Computed values

formula; symmetry; system; theory; mean atomic volume [Å^3/atom]
ordered IrGe0.25Si0.75; R3, No. 146; -; DFT-LDA; 13.3
Mn6ScSn6; P6/mmm, No. 191; -; PET-OMat-S (machine-learned potential); 17.5
CuPt-ordered In0.5Ga0.5Sb; R3m, No. 160; -; SevenNet-0 (machine-learned potential); 33.3
ordered ZrGe0.5Si0.5O4; P-4m2, No. 115; +1.5% (100) biaxial strain; PET-OMat-S (machine-learned potential); 25.2
spinel magnesium gallate; Fd-3m, No. 227; 3 GPa; CHGNet 0.3.0 (machine-learned potential); 10.6
AlGa2LuO6; Cm, No. 8; -1.5% (001) biaxial strain; PBE+D3(BJ); 11.5
TaNb3Se8; P2/m; -; SevenNet-l3i5 (machine-learned potential); 22.5
FeMgO4V; Cmcm, No. 63; -; PBE+U; 11.9